Simulation summary

ωB97M-V/SMD//B3LYP-D4 with no outer waters gives aqueous [Zr(C7H3NO4)(OH)2(H2O)2] (pentagonal bipyramidal, singlet, ligand bound by 2 carboxyl O and 1 ring N; ligand, in any protonation state: dipicolinate) a partial charge on Zr from IAO population analysis of 1.71 e, an intrinsic atomic orbital charge on the dipicolinate ligand of -1.17 e, an IAO group charge averaged over the water ligands of 0.18 e, a mean q_IAO per OH ligand of -0.45 e and a most positive H atomic charge (IAO) of 0.442 e.